Computed values

Crystal	Space group	System	Theory	Remark	Result
HfCo6Si6	P6/mmm	(10-11) surface, 7.3 Å film	PBEsol	-	calculated band-gap energy 0.00 eV
(100)-oriented AuCu5 surface	Cmmm	7.3 Å thick film	HSE06	doubtful: the k-mesh, or the interpolation on it, may be too coarse	D(E) averaged from about 0.2 eV below to about 0.2 eV above E_F 0.321 states/eV per atom
(001)-oriented BaTiS4 surface	C2/c	13.9 Å thick film	HSE06	-	avg. NN distance r_NN 2.311 Å; vertical distance between the film's topmost and bottommost nuclei 13.12 Å; smallest interatomic separation 2.064 Å
Ba3VO5	I4/mcm	-	HSE06	-	cell length a 7.277 Å; lattice parameter c 11.84 Å